rev-vdW-DF2 predicts that CrFe2Ni5 [I4/mmm] (remark: doubtful) has a density of states within about 0.2 eV of the Fermi energy of 0.955 states/eV per atom, a spin polarisation of the electronic states near the Fermi level of -58.74 % and a maximum local spin moment of 2.502 Bohr magnetons.
DFT-r2SCAN predicts that K₂Pd₂CoS₄ [Fmmm, orthorhombic] (spins alternating (100) planes) has a maximum local spin moment of 1.090 Bohr magnetons.
DFT-PBEsol predicts that HfTi5C4 [P3m1] has a volume per atom of 12.5 A^3/atom.
PET-OMAD-S (machine-learned potential) gives Ag6AsPTe8 [Pm] a lowest zone-centre optic mode frequency (negative when imaginary) of 14.59 1/cm.
DFT-r2SCAN predicts that Mn₁₆GaGe [C2/m, monoclinic] has an average of the 12 shortest interatomic distances from the Ga site of 2.568 Å.
DFT-HSE06 gives HfNb₃In₂ [P1, triclinic] a volume per atom of 19.6 A^3/atom.
HSE06+D3 gives C₁₆H₁₆N₂S₄ [P1̄, triclinic] (at 4 GPa) a me* of 1.63 m₀.
DFT-PBEsol gives stannite-type copper zinc silicon sulfide a median optical transition energy of 5.331 eV.
DFT-r2SCAN predicts that Ca₃Ga₄Si₂ [C2/m, monoclinic] (-1% uniaxial strain along [100]) has a longest center-to-vertex distance in the Ga coordination polyhedron of 2.413 Å and an average strain perpendicular to the loading direction of 0.172 %.
OFR2 predicts that Ba₂SnSb₂ [Immm, orthorhombic] has a density of states within about 0.2 eV of the Fermi energy of 0.409 states/eV per atom.
rVV10 gives TaWZr₂S₈ [P3m1, trigonal] a density of states within about 0.4 eV of the Fermi energy of 0.354 states/eV per atom, a Hill shear modulus of 21.52 GPa, a Hill-averaged Young's modulus of 56.33 GPa, a stiffness matrix element C11 of 159.2 GPa, a stiffness matrix element C12 of 60.69 GPa and a stiffness matrix element C13 of 10.46 GPa.
DFT-PBEsol gives Fe13Ge3 [Pm-3m] (+3% uniaxial strain along [111]) a volume per atom of 11.3 A^3/atom.
DFT-r2SCAN predicts that indium tantalate [C2, monoclinic] has a ΔE relative to the P2/c configuration of 41.89 meV atom⁻¹.
DFT-r2SCAN gives GdCu₂O₄ [I4₁/a, tetragonal] a magnetic moment of 1.14 Bohr magnetons per atom.
DFT-PBEsol gives Mn₂Au₃ [I4/mmm, tetragonal] a lowest zone-centre optic mode frequency (negative when imaginary) of 72.56 1/cm.
HSE06@PBE gives BaSrO₂ [P6̄m2, hexagonal] a calculated lowest direct band-gap energy E_dir of 4.478 eV.
rigid-ion Morse (force field) predicts that BaZrTi₂O₇ [C2, monoclinic] has a bulk modulus B of 96 GPa.
SCAN predicts that calcite-type nickel carbonate (remark: not the ground state) has a magnetic moment of 0.40 Bohr magnetons per atom.
PET-OMat-S (machine-learned potential) gives MgZrAu [P4/nmm, tetragonal] (remark: without LO-TO splitting) a highest Γ-point phonon frequency of 233 1/cm.
PET-MAD-S 1.6 (machine-learned potential) gives InTlF₆ [R3̄, rhombohedral] (on the lattice of BiTlF6) a Hill shear modulus of 20.60 GPa, a Hill-averaged Young's modulus of 41.71 GPa, a stiffness matrix element C11 of 29.76 GPa, a stiffness matrix element C12 of -10.52 GPa, a stiffness matrix element C13 of 12.47 GPa and a stiffness matrix element C33 of 82.65 GPa.
vdW-DF-C09 predicts that In₂B₄PSb₅ [P3m1, trigonal] has a density of states within about 0.4 eV of the Fermi energy of 0.306 states/eV per atom.
Stillinger-Weber (force field) gives Cd₂Zn₃SeSTe₃ [Cm, monoclinic] (Cm order with 67% unlike pairs) a volume per atom of 27.4 A^3/atom.
DFT-r2SCAN gives Ti₃NP [I4/mcm, tetragonal] a theoretical density of 4.799 g/cc, a mean NN distance of 2.162 Å, a lattice constant a of 5.466 Å, a lattice parameter c of 8.735 Å and an average of the 2 shortest interatomic distances from the Ti site of 2.074 Å.
DFT-r2SCAN gives Ta₂SiC [P6₃/mmc, hexagonal] (on the lattice of Zr2SiC) a mean NN distance of 2.427 Å and an average of the 3 shortest interatomic distances from the Ta site of 2.267 Å.
MS-B86bl gives MgHgZnTe3 [Imm2] (+3.6% shear strain between [010] and [001]) an orientationally averaged effective hole mass (harmonic average) of 0.215 m₀.
DFT (LDA) predicts that TlPtBiO6 [P312] has a density of states within about 0.2 eV of the Fermi energy of 0.189 states/eV per atom.
MN15 predicts that cubic titanium disulfide has a calculated lowest direct band-gap energy E_dir of 1.680 eV.
DFT-r2SCAN predicts that Cu3Mg [Pm-3m] (on the lattice of Cu3Ag) (remark: doubtful) has an average Fermi velocity of 10.86 10⁵ m/s.
DFT-HSE06 predicts that FeCo4Pt6Zn [Pmm2] (remark: doubtful: the cell isn't fully relaxed) has a volume per atom of 14.2 A^3/atom.
WC gives ScPt₇ [Fm3̄m, cubic] (remark: doubtful) a density of states within about 0.2 eV of the Fermi energy of 1.015 states/eV per atom.
DFT-HSE06 gives Cs₂LiCoC₆N₆ [Fm3̄m, cubic] a lattice constant a of 10.53 Å, a theoretical density of 2.773 g/cc and a mean NN distance of 1.596 Å.
DFT-HSE06 gives Ta3V4 [I4/mmm] a calculated VBM–CBM gap of 0.00 eV.